Simulation summary

Compound; Space group; Functional; Total magnetic moment per atom [μB per atom]
MgAuGa; P4/nmm; r2SCAN; 0.00